zinc-blende AlAs (space group F-43m), Co on Al's site, in its lowest form at each charge by DD-r2SCAN (remark: not checked against measurements) -> relaxation volume at charge -1, Fermi level at the top of the valence band -0.7 Å^3, relaxation volume in charge state -1 with the Fermi level at the conduction band minimum 2.2 Å^3, dΔE_f/dε for (001) in-plane biaxial strain (positive in tension), q = -1, ε_F = 0 at the VBM 4 meV/%, ∂E_form/∂ε for [110] uniaxial loading with free lateral relaxation, tensile strain positive, charge -1, Fermi energy at the VBM 2 meV/%
m-ZrO₂, Cu dopant on a Zr site, ground-state configuration in each charge state by r2SCAN meta-GGA (remark: not checked against measurements) -> relaxation volume at charge -3, Fermi level at the top of the valence band 9.4 Å^3, relaxation volume in charge state -3 with the Fermi level at the conduction band minimum 9.0 Å^3, dΔE_f/dε for (001) in-plane biaxial strain (positive in tension), q = -3, ε_F = 0 at the VBM -191 meV/%, ∂E_form/∂ε for [100] uniaxial loading with free lateral relaxation, tensile strain positive, charge -3, Fermi energy at the VBM -148 meV/%